When the reaction B-N-H* + BCl3 → B-N-BCl2* + HCl (next cycle's ligand exchange; following N-H* + BCl3 → N-BCl2* + HCl and then N-BCl2* + NH3 → N-BCl(NH2)* + HCl and then N-BCl(NH2)* + NH3 → N-B(NH2)2* + HCl; the grafted B is bonded to one NH of the surface) on (0001) face of β-Si3N4 bearing 6.0 NH2 and 6.0 NH per 100 Å² (cell area 1.50 nm²) is calculated with rev-vdW-DF2//r2SCAN+rVV10 (remark: not checked against measurements), the adsorption energy before reaction (negative if bound) is -1.50 eV, the reaction energy (from the separated reactants to the separated products) is -0.66 eV, the reaction energy (from the separated reactants to the adsorbed products, before desorption) is -1.43 eV and the desorption energy of the gaseous product is 0.77 eV.

We ran rev-vdW-DF2//r2SCAN+rVV10 on the reaction O-Sn(tBu)(NMe2)2* + H2O → O-Sn(tBu)(NMe2)(OH)* + HNMe2 (co-reactant's ligand exchange; following O-H* + Sn(tBu)(NMe2)3 → O-Sn(tBu)(NMe2)2* + HNMe2; the grafted Sn is bonded to one O of the surface) on α-cristobalite SiO2(101) surface with 4.9 single silanol groups/nm² (cell area 1.63 nm²) (remark: not checked against measurements) and found that its adsorption energy before reaction (negative if bound) is -0.67 eV, its reaction energy (from the separated reactants to the separated products) is -0.01 eV, its reaction energy (from the separated reactants to the separated products, at the best site found) is -0.27 eV, its reaction energy (from the separated reactants to the adsorbed products, before desorption) is -0.63 eV and its desorption energy of the gaseous product is 0.61 eV.

When the etch step H2O2(g) → H2O (near the surface, with no covalent bond to it) + O (on the site's neighbour Si and a further Si), with the surface's Si-Si parted (the first reaction of H2O2 near the C-Si back bond of (*Si)2(*SiH)CH; C in place of the reacting Si atom) on Si(100)-(2×1), with one H on each dimer atom (1.18 nm² cell) is calculated with HSE06-D3(BJ)//r2SCAN+rVV10 with a ωB97M-V cluster correction (remark: not checked against measurements), the adsorption energy before reaction (negative if bound) is -0.36 eV and the reaction energy (from the separated reactants to the product) is -5.76 eV.

When the etch step (*Ge)SiBr3 + HBr(g) → *GeH + SiBr4(g) (HBr breaking the last Si-Ge back bond) on Ge(111), with one H on each top Ge atom (1.25 nm² cell) is calculated with rev-vdW-DF2//r2SCAN+rVV10 (remark: not checked against measurements), the adsorption energy before reaction (negative if bound) is -0.23 eV and the reaction energy (from the separated reactants to the separated products) is -0.07 eV.